Computed values

| crystal | symmetry | case | theory | result |
|---|---|---|---|---|
| Ti$_2$AlN | P6$_3$/mmc | Mn incorporated on the Ti sublattice (Mn$_{Ti}$) | DFT (r2SCAN) | q$_{Bader}$(Mn) 0.44 e; local magnetic moment on Mn 3.29 μB; relaxation volume ΔV$_{rel}$ -1.7 Å^3; closest Mn-N contact 2.12 Å; closest Mn-Al contact 2.75 Å |
| Pd2Si | P-62m | Mn migration by the interstitial mechanism | DFT (r2SCAN) | QTAIM (Bader) net atomic charge of Mn at the saddle point 0.89 e; m_Mn at the TS 4.14 μB; transition-state relaxation volume 30.0 Å^3; shortest Mn-Pd interatomic distance at the saddle point 2.45 Å; shortest Mn-Si interatomic distance at the saddle point 2.57 Å |
| RhSi | Pnma | Mn migration by the vacancy mechanism, on Rh's site, paired with a vacancy of Rh, axes b < a < c | DFT (r2SCAN) | QTAIM (Bader) net atomic charge of Mn at the saddle point 0.40 e; m_Mn at the TS 2.63 μB; transition-state relaxation volume 1.9 Å^3; shortest Mn-Si interatomic distance at the saddle point 2.35 Å; shortest Mn-Rh interatomic distance at the saddle point 2.58 Å |